formula	theory	result
InGaSb₂(001) [zincblende (100)]/Ge(100) junction	r2SCAN+rVV10	work of separation 1.23 J/m²; closest atomic contact across the interface 2.43 Å; interface dipole Δ -0.215 eV
Cmcm V2B3(010) on P63/mmc Ta2GaC(0001)	r2SCAN+rVV10	work of separation 5.12 J/m²; closest atomic contact across the interface 2.53 Å; contact potential difference Φ(V₂B₃) − Φ(Ta₂GaC) -1.13 eV